| Crystal | Symmetry | System | Functional | Remark | Result |
|---|---|---|---|---|---|
| gas-phase formation of GeCl3SiCl3 and HCl from GeCl4 and SiHCl3 by silylation | - | - | ωB97M-V//ωB97X-D3(BJ) | not checked against measurements | activation enthalpy at 298 K (from separated reactants, singlet path) 271.1 kJ/mol |
| monoclinic P21/c phase of ZrO2 with 3.12 cat.% Si and an uncompensated O-vacancy site fraction of 1.56% | - | no applied stress, one SQS realization with cell contents Zr31SiO63 | GGA-PBEsol | not checked against measurements | shortest edge of the pseudocubic cell 5.121 Å; middle edge of the pseudocubic cell 5.181 Å; longest edge of the pseudocubic cell 5.307 Å |
| nickel monosilicide | Pnma, orthorhombic | vacancy-assisted Mg migration, substitutional on the Si site, paired with a Si vacancy, b < a < c setting | PBEsol on r2SCAN geometries | the same calculation in r2SCAN missed its lab check; an upper bound | activation energy of diffusion at a fixed vacancy concentration 1.45 eV |
| elemental silicon | - | interstitial As, charge 0, spin 1/2, about Cs symmetry, nucleus: Si with 4 Si at 2.32 to 2.36 Å, 4.72 Å from the atom with the most spin, mean of 2 alike | DD-PBE0 on HSE06 geometries | - | net spin on the atom (in its Voronoi cell) 0.036 electrons |
| amorphous SiO2 with 4.1 OH per nm² | - | reaction O-H* + SiMe3(NEt2) → O-SiMe3* + HNEt2 (SiMe3(NEt2) = (diethylamino)trimethylsilane), 1.45 nm² cell | optB88-vdW//r2SCAN+rVV10 | r2SCAN+rVV10 missed its lab check on barriers; one patch of a glass that a learned potential made; the adsorbed and transition states count from slightly different forms of the surface; the reference surface relaxed to a lower form; the slab has a lower form | activation barrier (from the adsorbed state) 0.33 eV |
| a free-standing (100) film of 8 cation layers cut from tetragonal (P42/nmc) ZrO2 | - | indexed on a 3.6 × 3.6 × 5.2 Å cell, with 2 × (O replaced by 2 F) on each face per 37 Å² cell | r2SCAN+rVV10 | not checked against measurements | change from the bulk in the spacing between cation layers 1 and 2 (counted from the surface, mean of both faces) -4.3 %; change from the bulk in the spacing between cation layers 2 and 3 (counted from the surface, mean of both faces) 1.1 %; change from the bulk in the spacing between cation layers 3 and 4 (counted from the surface, mean of both faces) -0.8 %; change from the bulk in the spacing between cation layers 4 and 5 (counted from the surface, mean of both faces) 0.8 % |
| the reaction Ir(cyclo[C(CHCH3)CHCHCHCH])(chd)* → Ir(chd)* + cyclo[C(CHCH3)CHCHCHCH]* on Ir(111) | - | chd: 1,3-cyclohexadiene | optB88-vdW//rev-vdW-DF2 | this method puts whole depositions too far uphill | reaction energy (each species adsorbed separately) -0.48 eV |
| one silver atom on an unsupported, defect-free monolayer of 1T-ZrS2 | - | - | rev-vdW-DF2 on r2SCAN+rVV10 geometries | not checked against measurements; may not be converged | barrier to pass through the sheet from where it lands 2.68 eV |
| m-HfO2 (001) slab in vacuum (P21/c, 6 cation layers) | - | both in-plane lattice parameters strained by -3%, bare faces | PBEsol on r2SCAN+rVV10 geometries | not checked against measurements | surface energy (mean of both faces, relative to the equally strained crystal) 1.55 J/m2; energy relative to the bulk monoclinic (P21/c) phase without strain 486.9 meV per cation; energy of the equally strained crystal that it was cut from relative to the bulk monoclinic (P21/c) phase without strain 87.8 meV per cation; magnitude of the difference between its faces' vacuum levels 0.00 eV |
| bare Mo(110) | - | reaction MoO2Cl2 → MoO2Cl2* (between the inhibitors) at a full inhibitor layer of butylamine (bound by BuNH2 → C4H10N* + ½ H2; 5.9 per nm²), 1.54 nm² cell | rev-vdW-DF2//r2SCAN+rVV10 | not checked against measurements; the inhibitors move aside, over an unknown barrier | reaction energy (from the separated reactants to the adsorbed products) -2.25 eV |
| RuCp2 adsorbed on Al-terminated RuAl(100) precovered with 22.3 Ru per nm² | - | surface cell area 1.61 nm² | RPBE//rev-vdW-DF2 | the same calculation in rev-vdW-DF2 missed its lab check on clean surfaces; it may split as it lands; the search may have missed a lower arrangement of the layer | adsorption energy (negative if bound) -3.14 eV |
| the reaction SiHCH3* → SiCH3* + H* on Si-terminated NiSi2(111) | - | - | rev-vdW-DF2 | - | Si-H distance in the transition state (breaking bond) 2.05 Å; magnitude of the transition state's imaginary frequency (rigid slab) 705 cm-1; net Bader charge on the adsorbate in the transition state -0.12 e; zero-point correction to the forward barrier -0.09 eV |
| vacant O site near the boundary between non-crystalline Al2O3 and non-crystalline In3GaZn2O8 | - | distance to interface 2 = 1.4 Å, in a-Al2O3, Al coordination number 3 | r²SCAN | one site in one model; shallow levels aren't counted; a nearby site is lower; a lower state of another sort isn't counted; includes a wider rearrangement of the stack; a lower structure may be missing | stable charge across the gap of amorphous In3GaZn2O8 2 e |
| zinc-blende CdS | F-43m | Zr on Cd's site | HSE06 | a further charge may be stable | highest stable charge 2 e; lowest stable charge 0.00 e |
| gaseous Ti2(C6H18N4Si)2(NMe2)4 in the saturated vapor over solid Ti2(C6H18N4Si)2(NMe2)4 (C6H18N4Si has SMILES CN(C)[Si]([N-2])(N(C)C)N(C)C) | - | molecular crystal, space group P-1, 1 formula unit per primitive cell | PBE0-D4//rev-vdW-DF2 | the same calculation in rev-vdW-DF2 missed its lab check on differences between like compounds; melting and decomposition are ignored; this method overstates metal-organics' vapor pressures, on average over tenfold | mole fraction (at the temperature where the vapor pressure is 1 Torr) 1 |
| amorphous In-Ga-Zn oxide (In:Ga:Zn = 1:3:6) | - | Zn atom (bonded to 4 O; 2.40 Å from the defect) at interstitial H (charge -1; as a hydroxyl; nearest metals Zn at 2.4 Å, Zn at 2.4 Å, In at 2.6 Å, Zn at 2.7 Å and Zn at 2.7 Å) | LAK on r2SCAN geometries | such values missed their lab check; a learned potential made the glass; metals trap two of the electrons, and in HSE06 such forms are almost never as stable as charge +1 | quadrupole coupling C_Q of ⁶⁷Zn 25.5 MHz |
| aqueous-phase Si–O bond scission in the SiO2 model cluster Si(OSiH3)F2-OSiH3 by H2O with the assistance of H2PO4⁻ | - | plus 3 explicit H2O, etchant conc. 1 M, proceeding associatively | LC-ωPBE-D3(BJ)/SMD//B3LYP-D4 | this method missed its lab check | Gibbs energy of the reactant complex relative to the separated reactants (25 °C) 22.2 kJ/mol; Gibbs energy of the first transition state relative to the separated reactants (Si-O forms, 25 °C) 42.5 kJ/mol; Gibbs energy of the first intermediate relative to the separated reactants (adduct, 25 °C) 23.2 kJ/mol; Gibbs energy of the second intermediate relative to the separated reactants (adduct, 25 °C) 14.8 kJ/mol; Gibbs energy of the third intermediate relative to the separated reactants (adduct, 25 °C) 34.9 kJ/mol; Gibbs energy of the fourth transition state relative to the separated reactants (Si-O breaks, 25 °C) 41.4 kJ/mol |
| a-Al2O3 functionalized with OH at 7.2 groups/nm² | - | C atom (bonded to 3 H and C) of intact adsorbed BuOH, adsorbed at an areal density of 0.90/nm² | PBEsol ΔSCF on r2SCAN+rVV10 geometries | one small patch, and a learned potential made the glass; the surface is metastable, as it has a lower form | core-level C 1s binding energy (from the vacuum level of the adsorbate-free surface, calibrated to one measured line) 290.05 eV |
| O solute at the fcc Rh Σ3 (111)[1-10] STGB (coherent twin) | - | interstitial impurity, 3.2 impurity atoms per nm² | PBEsol + Landauer transport | the same calculation in r2SCAN missed its lab check on pure metals' clean boundaries; the solute hardly binds there; the solute's site lies off the boundary plane; may not be converged | specific resistance added to the clean boundary's 0.203 fΩ m²; specific resistance 0.281 fΩ m²; mean electron reflection probability 38.3 %; Landauer conductance per area 1.359 ×10¹⁵ S/m² |
| AuAl | P2_1/m, monoclinic | interstitial N, lattice parameter β = 92 deg | RPBE + defect scattering theory | not checked against measurements | residual resistivity in the dilute limit (averaged over directions) 20.8 μΩ cm per at.% |
| gas-phase oxidative addition MoCp2 + SiH4 → MoH(SiH3)Cp2 | - | - | ωB97M-V//ωB97X-D3(BJ) | this method missed its lab check on transition metals' reaction enthalpies | reaction enthalpy at 298 K -132.5 kJ/mol; Gibbs energy of reaction at 100 °C and 1 bar -67.5 kJ/mol; Gibbs energy of reaction at 200 °C and 1 bar -50.7 kJ/mol; Gibbs energy of reaction at 300 °C and 1 bar -34.2 kJ/mol; Gibbs energy of reaction at 400 °C and 1 bar -17.9 kJ/mol |
| Ru deposition on an Ru(0001) substrate by thermal ALD with sequential exposures to Ru(MeNC(Me)NMe)2(CO)2 and SiH(CH3)3 | - | doses: 10 Pa for 2 s then 100 Pa for 10 s, with 5 s purges, Me-amd: N,N'-dimethylacetamidinate | a mean-field microkinetic model on optB88-vdW//rev-vdW-DF2 (worse than guessing on published processes) | this model missed its lab check; the model has no sink for the precursor's carbon, so any that stays limits growth; no growth of Ru, with solid C favoured; that may be false, as this functional puts deposition too far uphill | net Ru growth per cycle (200 °C) 0.00 atoms/nm²; net Ru growth per cycle (300 °C) 0.00 atoms/nm²; net Ru growth per cycle (400 °C) 0.00 atoms/nm² |
| amorphous In-Ga-Zn-O (In:Ga:Zn = 2:1:1) | - | In atom (bonded to 6 O; 3.62 Å from the defect) at interstitial H (charge +1; as a hydroxyl; nearest metals In at 2.6 Å, In at 2.8 Å, In at 2.8 Å, In at 3.0 Å and Ga at 3.1 Å) | r²SCAN | not checked against measurements; a learned potential made the glass; without the cell's charged background, about 0.2 eV higher per unit of positive charge; with the core hole its sign may differ | initial-state In 1s binding-energy shift (relative to its element's mean in the defect-free film) -0.39 eV; initial-state In 1s binding-energy shift (relative to the same atom without the defect) 0.09 eV |
| amorphous In-Ga-Zn-O (In:Ga:Zn = 1:2:1) | - | Ga atom (with a share of the trapped electrons; neighbours O at 1.83, 1.90 and 1.91 Å; nearest metal In at 2.64 Å; 2.0 Å from the defect) at an O vacancy (charge 0; the missing O was bonded to 3 In and 1 Ga; nearest metals In at 1.3 Å, Ga at 2.0 Å, In at 2.4 Å, In at 2.5 Å and Zn at 3.1 Å) | r²SCAN | not checked against measurements; a learned potential made the glass; with the core hole its sign may differ | initial-state Ga 1s binding-energy shift (relative to its element's mean in the defect-free film) 0.42 eV; initial-state Ga 1s binding-energy shift (relative to the same atom without the defect) 0.20 eV |